amorphous Ga2O3, O atom (bonded to 3 Ga at 1.85 to 1.95 Å), defect-free, quenched sample 3; HSE06 on r2SCAN geometries (remark: such values missed their lab check; a learned potential made the glass); quadrupole coupling C_Q of ¹⁷O: 6.26 MHz
dissociative electron attachment to gas-phase Pd(CO)2 producing Pd(CO)⁻ and CO; r2SCAN-D4//ωB97X-D3(BJ) (remark: not checked against measurements); thermochemical threshold energy at 0 K: 0.97 eV
Pca2₁ ZrO2 with Ca on 6.25% and W on 6.25% of the cation sites, stress-free, one quasi-random Zr28Ca2W2O64 cell, single domain, axis 1 the long one and 3 along the polarization as counted from fluorite; PBEsol (remark: not checked against measurements); piezoelectric constant d33: -2.8 pm/V; piezoelectric constant d31: -3.9 pm/V; piezoelectric constant d32: -2.7 pm/V; piezoelectric constant d15: -3.5 pm/V; piezoelectric constant d24: 10.4 pm/V; piezoelectric constant d33,f of a clamped film (along c): -4.85 pm/V
Sn/Co(0001) (single adatom); RPBE; distance to the nearest Co atom (at its lowest site): 2.63 Å; height above the clean surface's outermost atom (at its lowest site): 2.20 Å; Bader charge (at its lowest site): 0.33 e; magnitude of its Hirshfeld spin moment (at its lowest site): 0.24 μB; energy in the hcp hollow less that in the fcc hollow: 0.017 eV
GaN, B-vacancy pair (B_Ga–V_Ga), net spin 1 μB at charge +2 and 0 μB at charge +1, in a metastable form at charge +1; HISS (remark: the same atoms are lower as another defect; the spin is unsure; may be a broken-symmetry spin state; such values missed their lab check); vertical emission energy if radiative (electron capture at charge +2): 2.26 eV; vertical photoionization energy (electron release from charge +1): 3.75 eV; vertical emission energy if radiative (hole capture at charge +1): 0.30 eV; vertical photoionization energy (hole release from charge +2): 1.80 eV
magnesium- and silicon-codoped wurtzite AlN, with 8.33% and 8.33% of cation sites occupied, respectively, (0001) film at +3% biaxial strain, one quasi-random Al40Mg4Si4N48 cell, single domain; r2SCAN+rVV10 (remark: not checked against measurements); piezoelectric constant e33: 2.15 C/m²; piezoelectric constant e31: -0.43 C/m²; piezoelectric constant e15: -0.11 C/m²; piezoelectric constant e31,f of a clamped film: -1.25 C/m²
monoclinic ZrO2 (P21/c), C on O's site next to a vacancy of O, charge -1, spin 1/2, on the O site with 4 Zr at a mean 2.21 Å and the O site with 3 Zr at a mean 2.09 Å, about C1 symmetry, nucleus: Zr with 7 O at 2.06 to 2.28 Å, 3.39 Å from the atom with the most spin; PBEsol on HSE06 geometries (remark: hardly checked against measurements for such a metal; much of the isotropic part may be the PAW potential's error; the isotropic part is numerically unsure by about 3 MHz; the orbital term is left out, and may be large; the isotropic part lacks core polarization); isotropic ⁹¹Zr hyperfine coupling a: -10.3 MHz
an O vacancy with added 2 F near the interface of amorphous HfO2 on amorphous In2O3, 6.5 Å into the amorphous In2O3 from interface 1; r2SCAN (remark: one site in one model; a lower structure may be missing; not checked against measurements); binding energy (positive if bound) relative to 2 separate atoms of interstitial F 5.8 Å into the amorphous In2O3 (Fermi level at the VBM of amorphous In2O3): 0.63 eV; binding energy (positive if bound) relative to 2 separate atoms of interstitial F 5.8 Å into the amorphous In2O3 (Fermi level at mid-gap of amorphous In2O3): 2.15 eV; binding energy (positive if bound) relative to 2 separate atoms of interstitial F 5.8 Å into the amorphous In2O3 (Fermi level at the CBM of amorphous In2O3): 2.15 eV
gas-phase dissociation MoCp2Me2⁺ → MoCpMe2⁺ + Cp; ωB97M-V//ωB97X-D3(BJ) (remark: not checked against measurements; a ground state's spin is unsure); dissociation energy at 0 K: 4.03 eV
ZrO2 in the antipolar Pbca structure with a cation-site Ge doping level of 6.25%, clamped to the polar phase's (111) plane at +2% biaxial strain, in its own lowest orientation, one quasi-random Zr30Ge2O64 cell; r2SCAN+rVV10 (remark: not checked against measurements; the polar phase is strongly distorted); energy relative to the polar Pca21 film: 42.2 meV per formula unit
monoclinic (P21/c) HfO2 with Al on 6.25% of the cation sites and Nb on 6.25% of the cation sites, clamped to the polar phase's (001) plane at +2% biaxial strain, in its own lowest orientation, one quasi-random Hf28Al2Nb2O64 cell; r2SCAN (remark: not checked against measurements); mean static permittivity (at fixed strain): 18.9; static permittivity normal to the film (at fixed strain, with its long axis in the film's plane and its twofold axis in the film's plane): 21.3; mean optical permittivity: 4.59; lowest principal static permittivity (at fixed strain): 15.8; middle principal static permittivity (at fixed strain): 19.4; highest principal static permittivity (at fixed strain): 21.4
gas-phase formation of Sn(CH3O)Cl and HCl from SnCl2 and CH3OH by protonolysis; collision-limit rate theory on ωB97M-V//ωB97X-D3(BJ) (remark: this method missed its lab check on rates; no saddle was found, and the real rate may be far lower); log10 of an upper bound on the reaction probability per collision (100 °C, high-pressure limit): -7.7; log10 of an upper bound on the reaction probability per collision (200 °C, high-pressure limit): -6.2; log10 of an upper bound on the reaction probability per collision (300 °C, high-pressure limit): -5.3; log10 of an upper bound on the reaction probability per collision (400 °C, high-pressure limit): -4.6
gas-phase dissociative electron attachment e⁻ + SnH2(NMe2)2 → SnH(NMe2)2⁻ + H; ωB97M-V//ωB97X-D3(BJ) (remark: not checked against measurements); thermochemical threshold energy at 0 K: 0.92 eV
a single W adatom on Ru(0001) with a quarter monolayer of Cl; r2SCAN+rVV10 (remark: the adatom is metastable, as it's lower once it enters or rearranges the surface; the slab's magnetism may be an artefact; the added element's arrangement is assumed); distance to the nearest Ru atom (at its lowest site): 2.29 Å; height above the clean surface's outermost atom (at its lowest site): -0.08 Å; Bader charge (at its lowest site): 1.16 e; magnitude of its Hirshfeld spin moment (at its lowest site): 0.00 μB
a-SiO2 (4.1 OH/nm²), surface O atom (bonded to Si, and to B of the adsorbate; 0.5 Å below the adsorbate-free surface's top heavy atom; one of 3 alike) beside the adsorbed product of the step O-H* + (O)2BCl* → (O)3B* + HCl (earlier: BCl3 binds at O-H and loses Cl as HCl, then the grafted group loses Cl as HCl to another O-H), coverage 0.69 per nm²; r2SCAN on r2SCAN+rVV10 geometries (remark: one small patch, and a learned potential made the glass; the surface is metastable, as it has a lower form; the product may have lower forms); Bader charge of O (ground state): -1.57 e; Bader charge of O (with the core hole, counting its charge): -0.86 e; range of the initial-state O 1s shifts over the like atoms (highest less lowest): 0.41 eV
Y2Ni2Ga (Immm), r2SCAN structure, axes a < b < c; HSE06 + Boltzmann transport with a constant mean free path (remark: the same calculation in r2SCAN missed its lab check; so anisotropic that a polycrystal's value can lie far from the mean); apparent carrier density from the size of the mean Hall coefficient at 295 K: 3.80 ×10²² cm⁻³; Hall mobility at 295 K per nm of mean free path: 1.05 cm²/(V s)